Calculated properties

random fcc Au<sub>0.917</sub>In<sub>0.083</sub> solid solution by DFT-r2SCAN -> ⟨q<sub>Bader</sub>(Au)⟩ -0.08 e, ⟨q<sub>Bader</sub>(In)⟩ 0.92 e